First-principles data

## a proton bound to O at the 180° domain wall on (11-20) in wurtzite ZnO, the armchair inversion boundary, charge +1, one defect per 116 Å² of wall, wall moving held flat
PBEsol on r2SCAN+rVV10 geometries results
remark: not checked against measurements; the defect partly reverses its neighbours; uncorrected for its images' field, which can attract the wall
easier-direction activation barrier for a domain-wall step across the defect: 0.830 eV
harder-direction activation barrier for a domain-wall step across the defect: 0.830 eV
largest overall uphill energy for the domain wall to get past the defect, easier of the two directions: 1.292 eV
overall DW propagation barrier across the defect site (harder direction): 1.293 eV

## the gas-phase dissociative ionization e⁻ + Co(SiH3)(CO)2 → Co(CO)2 + SiH3⁺ + 2 e⁻
B2GP-PLYP-D3(BJ)//ωB97X-D3(BJ) results
remark: not checked against measurements; the double hybrid and the other functionals disagree; a ground state's spin is unsure; spin-contaminated
thermodynamic energy threshold E_thr at 0 K: 9.04 eV

## anatase TiO₂:Sn (6 Sn_Ti per 8 f.u.), single SQS, relaxed to zero stress, space group C2/m, ideal anatase axes with a ≤ b, single domain at 0 K and constant strain
GGA-PBEsol results
remark: the same calculation in r2SCAN+rVV10 missed its lab check
minimum principal static relative permittivity: 10.8
median eigenvalue of the static permittivity tensor ε_s: 14.7
static dielectric constant ε_s (largest principal component): 16.0

## free-standing (101) slab of tetragonal (P42/nmc) ZrO₂ with 5 cation layers, Miller indices referred to a 3.6 × 3.6 × 5.2 Å cell, 1 NH₃ adsorbed per 45 Å² surface cell on each side
r2SCAN+rVV10 results
remark: not checked against measurements; sensitive to the arrangement of H; the k-mesh can miss a band edge
IP (average of both sides): 5.72 eV
E_ea averaged over the two sides: 1.41 eV
calculated band gap (counting any surface states): 4.3 eV